{"compound": "reaction Ir(cod)(Cp)* → Ir(cyclo[CCHCHCHCH])(cod)* + H* on Ir(211) precovered with 7.7 CO per nm²", "system": "1.82 nm² cell, cod: 1,5-cyclooctadiene", "method": "rev-vdW-DF2", "remark": "this method missed its lab check on clean surfaces' barriers; the saddle has no imaginary mode on a rigid slab; the barrier may be too low, as DFT didn't follow the whole path; the clean surface was searched harder than the layer; it binds differently on the clean surface; the clean surface's value is doubtful", "difference in gas-referenced transition-state energy between the covered and clean surfaces (covered − clean) [eV]": 2.04}
{"compound": "surface step Rh(CH2CHCH2)3* + O* → Rh(CH2CHCH2)2(CH2CHCH)* + OH* on an Rh(211) slab carrying 7.9 preadsorbed O atoms per nm²", "system": "surface cell area 1.78 nm²", "method": "RPBE//rev-vdW-DF2", "remark": "the barrier may be far too high, as the path may not begin at the reactant's lowest pose; the layer rearranges into a higher form than its reference, and a lower one may exist; it binds differently on the clean surface; the clean surface's cell may differ in width", "difference in gas-referenced transition-state energy between the covered and clean surfaces (covered − clean) [eV]": 3.74}
{"compound": "reaction Ru(dmpd)2* → Ru(CH3C(CH2)CHC(CH2)CH2)(dmpd)* + H* on Ru(10-15) precovered with 5.9 CO per nm²", "system": "1.69 nm² cell, dmpd: 2,4-dimethylpentadienyl", "method": "r2SCAN+rVV10//rev-vdW-DF2", "remark": "the same calculation in rev-vdW-DF2 missed its lab check on clean surfaces' barriers; it binds differently on the clean surface", "difference in gas-referenced transition-state energy between the covered and clean surfaces (covered − clean) [eV]": 0.84}